Ga3Al10Zn2P6As9 (P1), close pair | PET-OMAD-S+D3(BJ) (machine-learned potential) | interaction energy of the pair (negative for attraction): 0.323 eV
CdIn7Se8 (cadmium indium selenide) (#187), two dopants in close proximity | rVV10 (remark: doubtful) | interaction energy of the pair (negative for attraction): -0.097 eV